At the HSE06 level, Cd2Pb4TeSe5 (space group C2) shows an E_form of -0.6 eV atom⁻¹.